Computed values

With DFT-PBEsol, we obtain for Nb2Ru (space group #140) a DOS within ~0.2 eV of EF of 1.067 states/eV per atom, an isotropic shear modulus μ (Hill approximation) of 42.45 GPa, an E_Hill of 119.5 GPa, a C11 of 279.3 GPa, a C12 of 201.4 GPa and a C13 of 169.8 GPa.

With DFT-PBEsol, we obtain for YAgS2 (space group #25) a DOS within ~0.2 eV of EF of 0.106 states/eV per atom, an isotropic shear modulus μ (Hill approximation) of 28.94 GPa, an E_Hill of 76.10 GPa, a Poisson's ratio (Voigt–Reuss–Hill average) of 0.315, a polycrystalline P-wave velocity of 4.457 km s⁻¹ and a transverse sound velocity vt of the polycrystalline aggregate of 2.317 km s⁻¹.

With DFT (LDA), we obtain for FeNi7 (space group #225) a DOS within ~0.2 eV of EF of 1.245 states/eV per atom, a spin polarization P close to the Fermi level of -73.68 % and a maximum atom-resolved spin moment of 2.634 μB.

With r2SCAN-L, we obtain for Hf2ZnNi3Al2 (space group #115) a DOS within ~0.2 eV of EF of 0.475 states/eV per atom.

Calculations on Ni3S (space group Cmcm) (+4.5% biaxial strain in the (001) plane, other dimensions held) with OFR2 yield a DOS within ~0.2 eV of EF of 1.159 states/eV per atom.

With DFT (r2SCAN), we obtain for ScPd5Sb (space group #123) (lattice fixed to that of ScPd5As) a DOS within ~0.2 eV of EF of 0.168 states/eV per atom.

With hybrid DFT (HSE06), we obtain for HfNi3Zn4 (space group #139) a DOS within ~0.2 eV of EF of 0.242 states/eV per atom.

With hybrid DFT (HSE06), we obtain for ZrHfN2 (space group #51) a DOS within ~0.2 eV of EF of 0.189 states/eV per atom.

Calculations on TiNb2VN4 (space group #25) with DFT (r2SCAN) yield a DOS within ~0.2 eV of EF of 0.422 states/eV per atom.

With DFT (r2SCAN), we obtain for Y2ZrP3 (space group #139) a DOS within ~0.2 eV of EF of 0.252 states/eV per atom.

With DFT-PBEsol, we obtain for BaZn2GaSi (space group #107) a DOS within ~0.2 eV of EF of 0.323 states/eV per atom.

With hybrid DFT (HSE06), we obtain for TiVSi (space group #129) (-2% strain applied along the [100] axis) a DOS within ~0.2 eV of EF of 0.395 states/eV per atom, a strain energy of -1.732 meV per atom and a uniaxial stress (+ tensile, − compressive) of 1.208 GPa.